We ran r²SCAN+rVV10 on monoclinic Tl2NpPuS4 [P2/m, No. 10] and found that its magnitude of the spin contribution to the neptunium magnetic moment in the presence of SOC is 3.44 μB and its magnitude of the spin contribution to the plutonium magnetic moment in the presence of SOC is 4.59 μB.
We ran DFT (r2SCAN) on monoclinic Ni2RhIr3 [C2/c, No. 15] and found that its magnitude of the spin contribution to the nickel magnetic moment in the presence of SOC is 0.27 μB and its spin contribution to the total magnetic moment with SOC is 0.71 μB per formula unit.
We ran DFT (r2SCAN) on tetragonal VWCr2 [P4/mmm, No. 123] and found that its magnitude of the spin contribution to the vanadium magnetic moment in the presence of SOC is 1.05 μB, its magnitude of the spin contribution to the tungsten magnetic moment in the presence of SOC is 0.39 μB, its magnitude of the spin contribution to the chromium magnetic moment in the presence of SOC is 1.14 μB and its spin contribution to the total magnetic moment with SOC is 0.67 μB per formula unit.
We ran r²SCAN+U on MnNpO4 [Cmmm] and found that its magnitude of the spin contribution to the manganese magnetic moment in the presence of SOC is 3.79 μB, its magnitude of the spin contribution to the neptunium magnetic moment in the presence of SOC is 1.38 μB and its spin contribution to the total magnetic moment with SOC is 5.91 μB per formula unit.
When cubic TaMnRuAl [F-43m, No. 216] is calculated with DFT (r2SCAN), the magnitude of the spin contribution to the manganese magnetic moment in the presence of SOC is 1.52 μB.
When tetragonal Hf2Mn5AlB2 [P4/mbm, No. 127] is calculated with DFT (r2SCAN), the magnitude of the spin contribution to the hafnium magnetic moment in the presence of SOC is 0.26 μB, the magnitude of the spin contribution to the boron magnetic moment in the presence of SOC is 0.18 μB and the spin contribution to the total magnetic moment with SOC is 9.20 μB per formula unit.
When monoclinic TlAg2F6 [P2_1/c, No. 14] is calculated with DFT (r2SCAN), the magnitude of the spin contribution to the silver magnetic moment in the presence of SOC is 0.32 μB and the spin contribution to the total magnetic moment with SOC is 0.98 μB per formula unit.
We ran r²SCAN+rVV10 on rhombohedral Tl4Ce3PuSe8 [R-3m, No. 166] and found that its magnitude of the spin contribution to the cerium magnetic moment in the presence of SOC is 1.00 μB, its magnitude of the spin contribution to the plutonium magnetic moment in the presence of SOC is 4.67 μB and its spin contribution to the total magnetic moment with SOC is 7.83 μB per formula unit.
We ran r²SCAN+U+rVV10 on monoclinic Tl2SnVBr6 [P2_1/c, No. 14] and found that its magnitude of the spin contribution to the vanadium magnetic moment in the presence of SOC is 2.59 μB.
When tetragonal VCo2Pt [P4/mmm, No. 123] is calculated with DFT (r2SCAN), the magnitude of the spin contribution to the vanadium magnetic moment in the presence of SOC is 1.55 μB, the magnitude of the spin contribution to the cobalt magnetic moment in the presence of SOC is 1.43 μB and the spin contribution to the total magnetic moment with SOC is 0.90 μB per formula unit.
When trigonal Cs2AgPuBr6 [P-3m1, No. 164] is calculated with r²SCAN+rVV10, the magnitude of the spin contribution to the plutonium magnetic moment in the presence of SOC is 4.61 μB and the spin contribution to the total magnetic moment with SOC is 4.86 μB per formula unit.
When Fe3Ni2Pt4 [C2/m] is calculated with DFT (r2SCAN), the magnitude of the spin contribution to the nickel magnetic moment in the presence of SOC is 0.84 μB, the magnitude of the spin contribution to the platinum magnetic moment in the presence of SOC is 0.38 μB and the spin contribution to the total magnetic moment with SOC is 12.49 μB per formula unit.
We ran r²SCAN+rVV10 on CrPoBr [P3m1] and found that its magnitude of the spin contribution to the chromium magnetic moment in the presence of SOC is 3.34 μB, its magnitude of the spin contribution to the polonium magnetic moment in the presence of SOC is 0.25 μB and its spin contribution to the total magnetic moment with SOC is 3.15 μB per formula unit.
We ran r²SCAN+U on monoclinic WO2 [P21/c] and found that its magnitude of the spin contribution to the tungsten magnetic moment in the presence of SOC is 0.68 μB.
We ran r²SCAN+U on cubic SrAmHfTiO6 [F-43m, No. 216] and found that its magnitude of the spin contribution to the americium magnetic moment in the presence of SOC is 6.23 μB, its magnitude of the spin contribution to the titanium magnetic moment in the presence of SOC is 0.16 μB and its spin contribution to the total magnetic moment with SOC is 6.85 μB per formula unit.
When cubic TaWFe4 [F-43m, No. 216] is calculated with DFT (r2SCAN), the magnitude of the spin contribution to the tungsten magnetic moment in the presence of SOC is 0.24 μB, the magnitude of the spin contribution to the iron magnetic moment in the presence of SOC is 2.48 μB and the spin contribution to the total magnetic moment with SOC is 9.56 μB per formula unit.
We ran r²SCAN+rVV10 on triclinic RaOs2F12 [P-1, No. 2] and found that its magnitude of the spin contribution to the osmium magnetic moment in the presence of SOC is 1.29 μB.
We ran DFT (r2SCAN) on W2CrAl [Immm] and found that its magnitude of the spin contribution to the tungsten magnetic moment in the presence of SOC is 0.34 μB and its magnitude of the spin contribution to the chromium magnetic moment in the presence of SOC is 1.86 μB.
We ran DFT (r2SCAN) on cubic K2HfOsO6 [Fm-3m, No. 225] and found that its magnitude of the spin contribution to the osmium magnetic moment in the presence of SOC is 0.69 μB.
We ran r²SCAN+rVV10 on monoclinic Li2CeAcSe4 [P2/m, No. 10] and found that its magnitude of the spin contribution to the cerium magnetic moment in the presence of SOC is 1.00 μB and its spin contribution to the total magnetic moment with SOC is 0.99 μB per formula unit.
When orthorhombic Mg2Ir2Zn [Immm, No. 71] is calculated with DFT (r2SCAN), the magnitude of the spin contribution to the iridium magnetic moment in the presence of SOC is 0.00 μB.
When rhombohedral Cs3Ce3SnS8 [R-3m, No. 166] is calculated with r²SCAN+rVV10, the magnitude of the spin contribution to the cerium magnetic moment in the presence of SOC is 0.81 μB and the spin contribution to the total magnetic moment with SOC is 2.70 μB per formula unit.
When Ti5Ir4Ga [P4/mmm] is calculated with DFT (r2SCAN), the magnitude of the spin contribution to the titanium magnetic moment in the presence of SOC is 0.13 μB and the spin contribution to the total magnetic moment with SOC is 0.88 μB per formula unit.
When rhombohedral KCmO2 [R-3m, No. 166] is calculated with DFT (r2SCAN), the size of the spin moment μ_S per curium atom with spin-orbit interaction included is 6.22 μB.